Calculated properties

Q: What does r²SCAN+rVV10 give for WOF3 [Cmcm, no. 63] ((100) in-plane biaxial strain of +2.4%)?
A: The volume is 12.8 Å³ per atom.

Q: What does PET-OMat-S (machine-learned potential) give for AgTaTe3 [Cmcm, no. 63]?
A: The volume is 26.5 Å³ per atom.

Task: estimate the PET-MAD-S 1.6 (machine-learned potential) result for GaP3 [R-3m].
Answer: volume 17.6 Å³ per atom

Q: What does BEEF-vdW give for Mo2STe3 [P-3m1, no. 164] ((0001) in-plane biaxial strain of -3%)?
A: The volume is 23.8 Å³ per atom.

Q: What does PBEsol give for AgHgAlTe3 [Cm]?
A: The volume is 31.4 Å³ per atom.

Task: estimate the vdW-DF3-opt1 result for SrMgAgBi [F-43m, no. 216].
Answer: volume 26.4 Å³ per atom

Q: What does SevenNet-l3i5 (machine-learned potential) give for Nb2V3Fe [R-3m, no. 166] ((0001) in-plane biaxial strain of +1.5%)?
A: The volume is 14.7 Å³ per atom.

Q: What does PET-OMAD-S (machine-learned potential) give for GaAlSb2 [P-4m2]?
A: The volume is 28.8 Å³ per atom.